Simulation summary

ScWN3 [#11] by DFT (r2SCAN) → Sc 3d electron count per atom (filled states) 1.3, normalized first moment of the occupied Sc 3d projected density of states about the VBM -3.04 eV, W 5d electron count per atom (filled states) 3.4, normalized first moment of the occupied W 5d projected density of states about the VBM -4.40 eV, N 2p electron count per atom (filled states) 4.1, normalized first moment of the occupied N 2p projected density of states about the VBM -3.07 eV